Formula & System & Method & Remark & Result \\
\hline
uncovered (110) face of molybdenum & band of the in-plane vibration of H bonded to three Mo (mixed with the up-and-down vibration of H bonded to three Mo; 2 modes per cell) at the reacting site before the step Me* + H* → CH4 (earlier: CH4 dissociates at a bond to H), 1.1 nm² supercell & r2SCAN+rVV10 & such values missed their lab check in r2SCAN+rVV10 & harmonic vibrational frequency (intensity-weighted average) 851 cm⁻¹; harmonic frequency ω of the deuterated analog (D for H) 603 cm⁻¹ \\
shorted metal-ferroelectric-metal structure of Pca2_1 Hf$_{0.5}$Zr$_{0.5}$O$_{2}$(001) with Ta-terminated TaN(111) as top and bottom electrodes & 8 cation planes thick, ordered alloy, rock-salt TaN strained to fit the film, abrupt single-domain model, polarization counted from cubic fluorite, with 1/2 O added for each outermost cation at its top interface, polarized away from the top interface, planes counted from the interface that the polarization points away from & r2SCAN+rVV10 & not checked against measurements; an electrode reconstructed & mean Bader charge per cation in cation plane 7 2.66 e; mean Bader charge per cation in cation plane 8 2.14 e \\
diffusion of the pair of substitutional Sn and a vacancy on Ni sites in bulk MnP-type NiSi & - & RPBE & not checked against measurements; the defect's lowest form includes an antisite, and might come apart & activation energy for migration 2.21 eV \\
amorphous In-Ga-Zn oxide (In:Ga:Zn = 3:2:1) & O atom (bonded to 1 In, 1 Ga and 2 Zn; 2.82 Å from the defect) at interstitial H (charge +1; as a hydroxyl; nearest metals Zn at 2.4 Å, Ga at 2.5 Å, Zn at 2.5 Å, In at 2.9 Å and In at 3.1 Å) & LAK on r2SCAN geometries & such values missed their lab check; a learned potential made the glass & C_Q (e²qQ/h) of ¹⁷O -2.90 MHz \\
monoclinic HfO$_{2}$ & C–Sn complex (C$_{O}$–Sn$_{Hf}$), charge +2, on the O site with 3 Hf at 2.04 to 2.14 Å, atom: O with 1 C at 1.44 Å and 2 Hf at 2.16 to 2.17 Å, 1.4 Å from the defect & PBEsol ΔSCF on r2SCAN geometries & such values missed their lab check & O 1s core-level shift relative to the same site in the perfect crystal 1.77 eV; O 1s XPS chemical shift vs. the mean of all oxygen sites in the defect-free crystal 1.53 eV \\
an O vacancy in amorphous In-Ge oxide (In:Ge = 5:1) & mean over sites & DD-PBE0 + transition-state theory with r2SCAN prefactors & a learned potential made the glass; not checked against measurements; only 10 of 24 sites gave a value; in r2SCAN it would probably ionise first at most sites; a larger cell would probably lower r2SCAN's barrier at most sites & log10 vacancy hopping rate [s⁻¹], lowest-E$_{a}$ jump, charge 0, 100 °C -12.5; log10 vacancy hopping rate [s⁻¹], lowest-E$_{a}$ jump, charge 0, 250 °C -4.9; log10 vacancy hopping rate [s⁻¹], lowest-E$_{a}$ jump, charge 0, 400 °C -0.6 \\
short-circuited metal-insulator-metal stack (metal: W(110), insulator: wurtzite Al$_{0.67}$Sc$_{0.33}$N(0001)) & 8 cation planes thick, ordered alloy with zigzag chains of the rarer cation, bcc W strained to fit the film, abrupt single-domain model, with 2/3 N added for each outermost cation at its top interface, polarized away from the top interface & TASK on r2SCAN+rVV10 geometries & not checked against measurements; an electrode reconstructed & change in electron barrier height at the top interface relative to the stoichiometric interface 1.05 eV \\
one indium atom incorporated on the silicon sublattice of TiSi at 3.4 Å below the Si/Ti-terminated (210) face & setting with a > c > b & RPBE on rescaled rev-vdW-DF2 geometries & the same calculation in rev-vdW-DF2 missed its lab check on pure metals & ΔE$_{sub}$ (In from InH$_{3}$(g) − 3/2 H$_{2}$(g), Si to Si(s)) 0.81 eV; segregation energy relative to the equivalent site 5.0 Å below the surface (negative if this site is favored) 0.13 eV \\
gaseous Pt(CO)3(py) & name: tricarbonyl(pyridine)platinum & G0W0@ωB97X-D3(BJ)//ωB97X-D3(BJ) & not checked against measurements & binding energy of occupied level 19 counted down from the HOMO, degenerate levels counted once 21.1 eV; binding energy of occupied level 20 counted down from the HOMO, degenerate levels counted once 24.8 eV; binding energy of occupied level 21 counted down from the HOMO, degenerate levels counted once 25.8 eV; binding energy of occupied level 22 counted down from the HOMO, degenerate levels counted once 29.6 eV; binding energy of occupied level 23 counted down from the HOMO, degenerate levels counted once 34.4 eV \\
reaction Ir(MeCp)(chd)* → Ir(MeCp)* + chd* on Ir(211) precovered with 7.7 NH per nm² & 1.82 nm² cell, chd: 1,3-cyclohexadiene & harmonic transition-state theory on optB88-vdW//rev-vdW-DF2 & the same calculation in rev-vdW-DF2 missed its lab check on clean surfaces' barriers; the barrier may be far too high, as the path may not begin at the reactant's lowest pose; a lower path may have been missed; DFT didn't follow the whole path; may be too fast, as any rise to the separated fragments isn't counted & common logarithm of the reaction probability per surface collision from the gas phase at 300 °C, layer blocking not included -5.9 \\
amorphous gallium zinc oxide with an atomic Ga:Zn ratio of 1:2 & Zn atom (bonded to 4 O; 3.11 Å from the defect) at an O vacancy (charge +2; the missing O was bonded to 1 Ga and 2 Zn; nearest metals Zn at 2.3 Å, Zn at 2.6 Å, Ga at 2.9 Å, Zn at 3.1 Å and Zn at 3.1 Å) & HSE06 on r2SCAN geometries & such values missed their lab check; a learned potential made the glass; the sign means little, as η is near 1 & nuclear quadrupole coupling constant C_Q of ⁶⁷Zn 17.5 MHz \\
alpha-alumina & Bi dopant on an Al site, charge -1, spin 1/2, about C3 symmetry, nucleus: Al with 6 O at 1.91 to 1.93 Å, 3.12 Å from the atom with the most spin & DFT-HSE06 & the isotropic part lacks core polarization & ²⁷Al isotropic hyperfine coupling constant -5.21 MHz; ²⁷Al anisotropic hyperfine constant b (A∥ = a + 2b) 0.48 MHz \\